DFT results

With rev-vdW-DF2, we obtain for the reaction N2H4* → 2 NH2* on Ru(0001) precovered with 1.3 dmpd per nm² (1.59 nm² cell, dmpd: 2,4-dimethylpentadienyl) a r‡(N–N), breaking bond of 1.85 Å, an absolute value of the transition-state imaginary frequency, frozen slab of 421 cm^-1, a total net Bader charge of the adsorbed species in the TS geometry of -0.14 e and a ΔZPE‡ (forward) of -0.10 eV.